Y4Th2Zr3O14Br2F2 (space group P-3m1) / r²SCAN+rVV10 / volume per atom: 14.5 Å3/atom
Cs2PbTe2 (space group Ibam), (211) surface / r2SCAN meta-GGA / γ_surf: 0.15 J m-2
RuNb38O39 (space group Pmmm) / r2SCAN meta-GGA / volume per atom: 12.5 Å3/atom
Ti7In2B12 (space group P-6m2) / r2SCAN meta-GGA / shear modulus μ: 136 GPa / Young's modulus (Y): 333 GPa
Li6Mg2Cd3ZnTe6Br6 (space group Pm), (010)-oriented surface / r2SCAN meta-GGA / γ_surf: 0.24 J m-2
GeV2O4 (space group Fd-3m) / r2SCAN meta-GGA / shear modulus μ: 78 GPa / Young's modulus (Y): 207 GPa
Hf2Te (space group P4/nmm) / r2SCAN meta-GGA / volume per atom: 25.4 Å3/atom
La24Cu21Sb32 (space group R3), (10-11)-oriented surface / r2SCAN meta-GGA / γ_surf: 0.98 J m-2
NaLiBaGeO4 (space group I-4) / HSE06 hybrid DFT / computed smallest direct band-gap energy E_g,dir: 5.60 eV / mass density: 4.59 g/cm³ / energy relative to competing phases: 6 meV/atom
HfW2B4 (space group Immm), (114)-oriented surface / r2SCAN meta-GGA / work function φ: 3.95 eV
PtCu2Be9 (space group P-4m2), (001)-oriented surface / r2SCAN meta-GGA / γ_surf: 2.39 J m-2
hexagonal zirconium monoxide (space group P-62m) / r2SCAN meta-GGA / mass density: 6.92 g/cm³ / crystal binding energy relative to isolated atoms: 7.17 eV per atom / total density of states (TDOS) at E_F: 0.023 per eV per atom
Ag2BiIF4 (space group P4/mmm), (001)-oriented surface / r2SCAN meta-GGA / γ_surf: 0.29 J m-2
CoGaSn (space group F-43m) / r2SCAN meta-GGA / bulk modulus K: 121 GPa
Mg15Hf16OsN32 (space group P-4m2) / r²SCANh / computed E_g (with SOC): 1.51 eV / mass density: 9.08 g/cm³ / energy relative to competing phases: 15 meV/atom
K4Ta2Se9 (space group P-1), neutral Ta vacancy, Ta-rich / r2SCAN meta-GGA / formation enthalpy: 4.21 eV